When CdLi2Cl2Br2 [No. 65] (with the lattice vectors of Li2MgCl2Br2) is calculated with r2SCAN, the mean distance to the nearest neighbour is 2.658 Å and the mean distance from the Cd site to its 6 nearest neighbours is 2.691 Å.

We ran r2SCAN on the Cu-In-Sn-Bi compound CuIn2SnBi [No. 156] (with the lattice vectors of AuIn2SnBi) and found that its mean distance to the nearest neighbour is 2.807 Å and its mean distance from the Cu site to its 7 nearest neighbours is 2.809 Å.